Computed values

PBE0-D3(BJ)//ωB97X-D3(BJ) gives the gas-phase dissociative ionization e⁻ + SbCl2(OtBu) → SbCl(OtBu)⁺ + Cl + 2 e⁻ (remark: not checked against measurements) a thermochemical threshold energy at 0 K of 10.86 eV.